Simulation summary

With a calculation of effective masses (r2SCAN on HSE06's structure, without spin-orbit coupling), we obtain for SrGa$_2$O$_4$ in P6$_3$22 a mean hole effective mass m$_h$* of 4.27 mₑ, an electron DOS mass of 0.38 mₑ, a minimum directional electron effective mass of 0.36 mₑ, a m*$_e$ along the heaviest axis of 0.46 mₑ, a CB to CB+1 separation ΔE at the CBM k-point of 2.16 eV and a hole density-of-states effective mass of 9.97 mₑ.

With r²SCAN, we obtain for NaCaGdF6 in P3 a density ρ of 4.97 g/cc, a ΔE vs. competing phases of -6 meV per atom and an atomisation energy per atom of 5.44 eV per atom.

With r²SCAN, we obtain for CuBe2BTe4 in I-4 a formation energy per atom of -0.1 eV per atom.

With r2SCAN+rVV10, we obtain for CsKAu$_2$ in P-6m2 a total magnetic moment per atom of 0.0 Bohr magnetons per atom.

Calculations on β-SbO$_2$ in C2/c (temperature: 300) with Boltzmann equation in PET-MAD, on a structure that the potential relaxed and DFT didn't yield an off-diagonal share of the lattice thermal conductivity at 300 K in an MLIP-based BTE calculation of 3 %, a four-phonon scattering fraction for heat-carrying phonons at 300 K (BTE, MLIP) of 6 % and a phonon MFP at 50% of cumulative κ$_L$ at 300 K from the Boltzmann transport equation with an MLIP of 42.1 nm.

Calculations on LiZr$_3$P$_4$ in Pm-3m with GGA-PBEsol yield a logarithmic average phonon frequency ω$_{log}$ of 21.7 meV, a λ$_L$ (clean limit) of 53 nm, a clean-limit coherence length of 1067 nm, a relative spread of the superconducting gap Δ$_k$ across the Fermi surface of 116 % and a product λ⟨ω²⟩ of EPC constant and mean square phonon frequency of 309 meV².

With r²SCAN, we obtain for Cs$_3$PO$_2$S$_2$ in Pnma a formation energy per atom of -1.8 eV per atom.

With r2SCAN+rVV10, we obtain for Cs2I3Br in C2/m (remark: without LO-TO splitting) a highest Γ-point phonon frequency of 150 cm^-1.

Calculations on KCuCl$_2$ in I4/mcm with r²SCAN yield a total magnetic moment per atom of 0.0 Bohr magnetons per atom.

With GGA-PBEsol, we obtain for La$_2$PdPtP$_2$ in P-6m2 a minimum eigenvalue of the electron-phonon resistivity tensor ρ$_e$-ph at 300 K of 36.92 μΩ·cm, a resistivity anisotropy ρ$_{max}$/ρ$_{min}$ of 4.38 and a resistivity of a square wire of width 8 nm at 300 K of 62.4 μΩ·cm.

Calculations on LiAgCl2 in P4/mmm with r²SCAN yield a total magnetic moment per atom of 0.0 Bohr magnetons per atom.

Calculations on Na$_2$CuAlAs$_2$ in Pmc2$_1$ with HSE yield a volume per atom of 22 A^3/atom.

With r2SCAN+rVV10, we obtain for AlOBr in Iba2 a formation energy per atom of -2.4 eV per atom.

Calculations on NiCoOF3 in Cm with r2SCAN+U yield a total magnetic moment per atom of 0.0 Bohr magnetons per atom.

With r2SCAN, of the electrons alone, at long wavelengths, we obtain for PbBr$_2$Cl$_2$ in C2/m an optical birefringence of 0.569 and a refractive index n of 2.131.

Calculations on TlBaLaF$_6$ in P-6 with r²SCAN (remark: without LO-TO splitting) yield a highest Γ-point phonon frequency of 386 cm^-1.